First-principles data

When Ni3S2(10-11) (R32) grown on Y2C3(100) (I-43d) is calculated with r²SCAN+rVV10, the separation work is 2.34 J/m^2, the shortest film–substrate distance is 2.01 Å and the ΔΦ (film relative to the substrate) is 1.77 eV.
We ran r²SCAN+rVV10 on TiN(001) on Sc2Si2O7(110) (thortveitite structure) (remark: this method failed a lab check: a work of adhesion's change between two substrates) and found that its ideal work of separation (W_sep) is 1.02 J/m^2, its adhesion work (no more than twice the surface energy of the metal) is 1.02 J/m^2 and its contact angle is 115 degrees.
We ran r²SCAN+rVV10 on C2/c BiVO4(11-1) on I4/mcm CsN3(100) and found that its separation work is 0.566 J/m^2, its shortest film–substrate distance is 2.58 Å and its potential step due to the interface dipole is 0.444 eV.
We ran r²SCAN+rVV10 on CoAl2O4(110) (Fd-3m) grown on Si3Ge(112) (P-4m2) [diamond structure (110)] and found that its separation work is 1.71 J/m^2, its shortest film–substrate distance is 1.73 Å and its potential step due to the interface dipole is -0.423 eV.
When LaCuO3(01-12) (R-3c) grown on PdSe(001) (P4_2/mbc) is calculated with r²SCAN+rVV10 (remark: this method failed a lab check: work of separation), the separation work is 1.21 J/m^2.
We ran r²SCAN+rVV10 on Pt(100) (Fm-3m) grown on MgIn2S4(100) (Fd-3m) (remark: this method failed a lab check: work of separation) and found that its separation work is 2.25 J/m^2.
We ran r²SCAN+rVV10 on Nb3Al2C(100) (P4_132) grown on TbN(100) (Fm-3m) (remark: this method failed a lab check: work of separation) and found that its separation work is 2.33 J/m^2.
We ran r²SCAN+rVV10 on TiAl(001) (P4/mmm) grown on ScSe(100) (Fm-3m) and found that its separation work is 2.80 J/m^2, its shortest film–substrate distance is 2.77 Å and its ΔΦ (film relative to the substrate) is 1.61 eV.